Computed values

compound & symmetry & method & calculated E$_{g}$ (direct) [eV] \\
\hline
RbYSe$_{4}$ & P4/nbm, #125 & HSE06 & 2.10 \\